First-principles data

Q: What does DFT (PBEsol) give for HfTiSi (space group P4/nmm)?
A: The ρ(300 K) is 34 μΩ-cm.

Task: estimate the PBEsol+DMFT result for L12 TiNi3 (space group Pm-3m).
Answer: max. long-lived d moment (PM state) 0.109 μ_B, max. instantaneous d moment 1.612 μ_B and effective mass enhancement 1.192

Q: What does r2SCAN meta-GGA give for Co3 Cu1 Nb1 Ta1 (space group R3m)?
A: The density of states N(E) averaged over approximately E_F ± 0.2 eV is 1.059 states/eV per atom.

When SiO2 (phase not stated) at ambient pressure is measured, the static permittivity is 4 (298 K).
Task: estimate the r2SCAN meta-GGA result for silica (space group P2_1) (P = 4 GPa).
Answer: static relative permittivity 4